Task: estimate the PBEsol with spin–orbit coupling result for Al₆AuSr (P4/mmm).
Answer: ħω_max 48 meV

Task: estimate the r2SCAN result for Ge₆Ho₂Ni (Amm2).
Answer: ħω_max 39 meV

Task: estimate the r2SCAN result for half-Heusler BiMgNi (F4̄3m).
Answer: ħω_max 29 meV

Task: estimate the PBEsol with spin–orbit coupling result for PtSbSr (P6̄m2).
Answer: ħω_max 25 meV

Q: What does r2SCAN give for Ni₃Sn₄ (R3̄m)?
A: The ħω_max is 30 meV.

Task: estimate the r2SCAN result for CuDyPb (P6₃mc).
Answer: ħω_max 21 meV

Task: estimate the r2SCAN result for hexagonal Pd₂Si.
Answer: ħω_max 51 meV

Q: What does r2SCAN give for Pt₂SnY (P6₃/mmc)?
A: The ħω_max is 24 meV.

Task: estimate the r2SCAN result for Hf (P6₃/mmc).
Answer: ħω_max 16 meV

Task: estimate the r2SCAN result for Hf₂NTi (Immm).
Answer: ħω_max 78 meV

Q: What does PBEsol with spin–orbit coupling give for Au₂Ga₂Sr (P4/nmm)?
A: The ħω_max is 24 meV.

Task: estimate the r2SCAN result for AuGaZr (P6̄m2).
Answer: ħω_max 30 meV

Q: What does PBEsol with spin–orbit coupling give for Ir3Ge7-type Mo₃Sb₇?
A: The ħω_max is 31 meV.

Task: estimate the PBEsol with spin–orbit coupling result for CaBe2Ge2-type Ir₂LaSi₂.
Answer: ħω_max 52 meV

Task: estimate the PBEsol on HSE06 bands result for valence-band holes in alpha-CaF₂ (remark: The power factor isn't converged with the carriers' mesh of wavevectors; At their thermal speed the carriers would travel less than 0.5 nm between collisions, so transport in bands, which the calculation assumes, doesn't hold).
Answer: ħω_max 59 meV

Task: estimate the r2SCAN result for LaAg2Si2 (I4/mmm).
Answer: ħω_max 53 meV